Computed values

Compound	Symmetry	System	Functional	Remark	Defect relaxation volume [Å^3]
V2AlC	P63/mmc	O trapped at a vacancy of V, O next to 3 Al and 1 V	r²SCAN	rough, from a coarse k-mesh	3.3